Calculated properties

α-alumina (R-3c, No. 167), silver dopant on an aluminum site, net magnetization 1 μB (q = +1), 2 μB (q = 0) | HISS (remark: such barriers missed their lab check, and real ones can be far lower) | Marcus capture barrier (hole capture at charge 0): 0.04 eV
monoclinic hafnium oxide (P21/c, No. 14), complex of a tin dopant on a hafnium site and a carbon dopant on an oxygen site, 4-fold Hf-coordinated O site, mean distance 2.20 Å, total magnetic moment 1 μB for q = -1 and 0 μB for q = -2 | DD-r²SCAN (remark: one charge is never the lowest (negative U); the host also self-traps holes; such barriers missed their lab check, and real ones can be far lower) | Marcus capture barrier (hole capture at charge -2): 1.61 eV
monoclinic ZrO2 (P21/c), interstitial N, net spin 0 μB at charge +5 and 1 μB at charge +4, in a metastable form at charge +5 | r2SCAN meta-GGA (remark: one charge is never the lowest (negative U); an unsure charge correction; other motions may carry the capture; one charge would lose its carrier to a band; the carrier changes its orbital on the way; from an extrapolated curve; such barriers missed their lab check, and real ones can be far lower) | Marcus capture barrier (electron capture at charge +5): 1.59 eV
4H-silicon carbide, complex of an oxygen dopant on a carbon site and a nitrogen dopant on a carbon site, hk configuration on the C sublattice, M = 0 μB (q = +1) and 1 μB (q = 0), metastable geometry in the +1 charge state | HISS (remark: one charge is never the lowest (negative U); other motions may carry the capture; one vibration describes it poorly; from an extrapolated curve; such barriers missed their lab check, and real ones can be far lower) | Marcus capture barrier (hole capture at charge 0): 1.05 eV
rutile SnO2 (P42/mnm), N on O's site, net spin 2 μB at charge +3 and 1 μB at charge +2 | DD-r²SCAN (remark: it has rearranged away from the named sites; one charge is never the lowest (negative U); such barriers missed their lab check, and real ones can be far lower) | Marcus capture barrier (electron capture at charge +3): 0.17 eV | classical capture barrier from the configuration-coordinate curves (hole capture at charge +2): 0.01 eV | Marcus capture barrier (hole capture at charge +2): 0.02 eV
bixbyite In2O3 (Ia-3), Co on In's site, on the In site with 6 O neighbours at a mean 2.18 Å, net spin 1 μB at charge +1 and 2 μB at charge 0, in a metastable form at charge 0 | HISS (remark: a lower electronic state was found; such barriers missed their lab check, and real ones can be far lower) | Marcus capture barrier (electron capture at charge +1): 0.34 eV